compound; symmetry; system; theory; remark; ΔHf [eV atom⁻¹]; experimental value
GaTe (gallium telluride); R3m; -; DFT-LDA; -; -0.33; GaTe (C2/m): formation enthalpy = -78.8 kJ/mol (298 K, calorimetry)
Cd2InAl3O8; Cm; -; SCAN; doubtful: it includes the strain energy of another functional's geometry; -2.39; -
Hg3SSeTe; P3m1; -; DFT (PBE); doubtful; -0.14; -
Mg3Zn5O8 (magnesium zinc oxide); Pm; Pm site ordering, fraction of unlike pairs = 46%; SevenNet-l3i5 (machine-learned potential); -; -1.89; -
In2AlSb3 (indium aluminum antimonide); I-4m2; -; r2SCAN meta-GGA; doubtful: it includes the strain energy of another functional's geometry; -0.24; -
BaSrTi2O6 (barium strontium titanium oxide); Pmm2; -; MACE-MPA-0+D3(BJ) (machine-learned potential); -; -3.35; -
Na8Ag6Ni2O9 (sodium silver nickel oxide); P-3; -; PBE+U; -; -0.94; -
FeTaO4 (iron tantalum oxide); P2/c; -; LAK; doubtful: it includes the strain energy of another functional's geometry; -2.67; -
Ge2ZrHfO6; P4/mmm; -; r2SCAN meta-GGA; doubtful: it includes the strain energy of another functional's geometry; -2.25; -
MgCu2-type SrAl2; Fd-3m; -; vdW-DF-cx; -; -0.37; -
Ca2Mg2OF6; Pmmn; -; DFT (PBEsol); -; -3.53; -
HgZn3S2Te2; P3m1; -; PET-MAD-S 1.6 (machine-learned potential); -; -0.57; -